Computed values

Within HSE06, the In_Al (q = 0) defect (site 1 of 2) in orthorhombic Al2InSc2N5 [Imm2, no. 44] (50-atom cell) is found to have a calculated widest gap near the Fermi level of 2.661 eV and a calculated gap between filled and empty levels of 2.661 eV. The Cl_I defect in rhombohedral LaFBrI [R3m, no. 160] (1 in 7) was studied in HSE06+D3(BJ), where its substitution energy equals -0.66 eV. cubic IrPTe [P213, no. 198] was studied in TPSS, where its hole mass (harmonic mean over directions) equals 0.328 m_e. Within r2SCAN+D3(BJ)-ATM, the O_F defect (site 1 of 3) in monoclinic VZnF5 [C2/c, no. 15] (10% O) is found to have a net spin moment of the cell of 3 μB and a largest spin moment on one atom of 1.560 μB. monoclinic Nb3Ti2N5(1 0 0) surface [C2/m, no. 12] (10.2 Å film) was studied in PBEsol, where its density of states within about 0.2 eV of the Fermi level equals 0.407 states/eV per atom. La8P3NTe4 [R-3m] was studied in HISS, where its density of states within about 0.4 eV of the Fermi level equals 0.313 states/eV per atom. monoclinic HgZn3Cu2B2Se8 [C2, no. 5] was studied in r²SCAN, where its density equals 6.000 g/cm³, its mean distance to the nearest neighbour equals 2.230 Å, its lattice constant a equals 7.842 Å, its lattice constant b equals 10.59 Å, its lattice constant c equals 7.843 Å and its β of the conventional cell equals 90.00 °. Within v2-sregTM, Cl substituting for B (site 1 of 2) in Ta3AlB8 [P6/mmm] (4.17% Cl) is found to have a density of states within about 0.4 eV of the Fermi level of 0.210 states/eV per atom. Within HSE06, Cu substituting for Ga in YRhInGa4 [P4/mmm] (1 in 16) is found to have a substitution energy of 0.57 eV. The Al_Cu (q = 0) defect (6-fold site) in trigonal AlCuLu [P31m, no. 157] (27-atom cell) was studied in HSE06, where its density of states within about 0.4 eV of the Fermi level equals 0.329 states/eV per atom. Within rev-vdW-DF2, the (100) surface of Li3NbO4 [I4/mmm] (10.2 Å film) is found to have an ionization potential of 6.31 eV. Within HSE06, the Ti_Pb defect in tetragonal PbSe2 [I4/mcm, no. 140] (1 in 8) (remark: doubtful: it includes the strain energy of another functional's geometry) is found to have a substitution energy of -0.03 eV.